Calculated properties

* NH2NH on ruthenium(10-15) with a chd precoverage of 1.2 per nm², 1.69 nm² cell, chd: 1,3-cyclohexadiene: r²SCAN+rVV10//rev-vdW-DF2 (remark: the same calculation in rev-vdW-DF2 missed its lab check on clean surfaces; the clean surface was searched harder than the layer; the clean surface's cell may differ in width) adsorption energy relative to that on the clean surface (positive = destabilized) 0.17 eV